Calculated properties

- Langmuir–Hinshelwood step Si₃H₈* + F* → SiH₃SiH₂SiH₂* + HF* on F-precovered (15.7 F per nm²), Si-terminated TaSi₂(101̄2), 1.53 nm² of surface per periodic cell: optB88-vdW//rev-vdW-DF2 (remark: the same calculation in rev-vdW-DF2 missed its lab check on clean surfaces' barriers; the surface itself rearranges; the layer rearranges into a lower form than its reference; the layer has a lower arrangement that the search missed; the barrier may be far too high, as the path may not begin at the reactant's lowest pose; the layer rearranges into a higher form than its reference, and a lower one may exist; the search may have missed a lower arrangement of the layer; may include a further rebuilding of the surface) reverse activation barrier from the separately adsorbed products 1.89 eV